According to SOGGA, ZrPd (space group Cmcm) has a calculated band gap of 0.00 eV. At the DFT-r2SCAN level, FrK$_3$Br$_4$ (space group Cmmm, no. 65) (on the lattice of FrK3Cl4) shows a lowest optical phonon at the zone centre (negative if imaginary) of 22.24 cm⁻¹. According to LDA (VWN), AgNi2Sn (space group P4/mmm) has a density of states within about 0.2 eV of the Fermi level of 0.647 states/eV per atom and a mean Fermi velocity of 3.676 10⁵ m/s. According to HISS, Pb2CrO4 (space group I4/mmm) has a density of states within about 0.2 eV of the Fermi level of 0.117 states/eV per atom, a spin polarisation near the Fermi level of 73.92 % and a largest spin moment on one atom of 1.912 μB.